Simulation summary

PBE0-D3(BJ)//ωB97X-D3(BJ) gives the gas-phase ion-pair formation e⁻ + Mo(cod)(CO)2 → Mo(cod)(CO)⁻ + CO⁺ + e⁻ (cod: 1,5-cyclooctadiene) (remark: not checked against measurements) a thermochemical threshold Eth(0 K) of 15.13 eV.
ωB97X-D3(BJ) predicts that gaseous WFCl5 (name: pentachlorofluorotungsten) has a Hirshfeld atomic charge of W of 0.63 e, a Hirshfeld atomic charge of F of -0.17 e, a minimum Hirshfeld charge on a single Cl atom of -0.10 e and a maximum Cl partial atomic charge (Hirshfeld) of -0.09 e.
HISS gives V_O near the SiO₂/Si(001) interface, model 2 (5.0 Å into the amorphous SiO2 from interface 1, total charge 0, reaction: Si-Si + H2O → Si-OH + H-Si) (remark: one path at one site in one model; may include a change elsewhere in the stack; not checked against measurements) an initial-state energy relative to the isolated neutral site and gas-phase H₂O of -0.24 eV, a transition-state energy relative to the isolated neutral site and gas-phase H₂O of 1.15 eV and an energy of the reaction-path end point relative to the neutral site and H₂O at infinite separation of -2.23 eV.
DFT-PBEsol predicts that interstitial P in zinc-blende GaAs (F-43m) (in the lowest form on its migration path) (remark: the same calculation in r2SCAN missed its lab check) has a P_min (q = -1, EF at VBM), lowest principal value of the elastic dipole tensor Pij (P > 0 for expansion) of 5.8 eV, an intermediate principal value of the force dipole tensor (elastic dipole, positive for dilation of the crystal) in the -1 charge state, EF at the valence band top of 9.0 eV and a P1 in the -1 charge state for EF = Ev (elastic dipole principal values ordered P1 ≥ P2 ≥ P3, positive for dilatation of the crystal) of 13.9 eV.
ωB97X-D3(BJ) gives gaseous SbOCl⁺ (doublet, cation of: chlorooxoantimony) a Hirshfeld atomic charge of Sb of 1.00 e, a Hirshfeld atomic charge of O of -0.07 e, a Hirshfeld atomic charge of Cl of 0.07 e, a Hirshfeld Nα − Nβ for the Sb atom of 0.00, a Hirshfeld Nα − Nβ for the O atom of 0.94 and a Hirshfeld Nα − Nβ for the Cl atom of 0.05.
DFT-r2SCAN gives LiNbO₃ (No. 161) (LiNbO3-type structure, in biaxial tension in (10-10), equal strains in the plane, free along its normal) an E_strain at 0.8% biaxial strain of 0.9 meV atom⁻¹, an E_strain at 2% biaxial strain of 6.0 meV atom⁻¹, an E_strain at 4% biaxial strain of 22.9 meV atom⁻¹, an E_strain at 5% biaxial strain of 34.7 meV atom⁻¹, an E_strain at 6% biaxial strain of 48.0 meV atom⁻¹ and an E_strain at 6.4% biaxial strain of 53.8 meV atom⁻¹.
PBE0-D3(BJ) predicts that the gas-phase reaction TeH(OEt) → TeH(OH) + C2H4 (remark: not checked against measurements) has a reaction enthalpy ΔHr at T = 298 K of 74.9 kJ mol⁻¹ and a ΔrS(298 K, 1 bar) of 152 J/(mol K).
DFT-r2SCAN gives an In atom (with a share of the trapped electrons; neighbours O at 2.12, 2.14, 2.25 and 2.32 Å; nearest metal Zn at 2.62 Å; 3.66 Å from the defect) at interstitial H (charge -1; as a hydroxyl; nearest metals Zn at 2.4 Å, In at 2.6 Å, Zn at 2.6 Å, In at 2.7 Å and Zn at 2.9 Å) in amorphous In-Ga-Zn oxide (In:Ga:Zn = 5:1:3) (remark: not checked against measurements; a learned potential made the glass; it may ionize in a larger cell; metals trap two of the electrons, and in HSE06 such forms are almost never as stable as charge +1; includes a lasting rearrangement of the glass; without the cell's charged background, about 0.2 eV higher per unit of positive charge; with the core hole its sign may differ) an initial-state In 1s core-level shift (CLS) from the mean In binding energy in the defect-free film of -0.30 eV and an initial-state In 1s core-level binding energy shift relative to the same atom in the defect-free structure of -0.39 eV.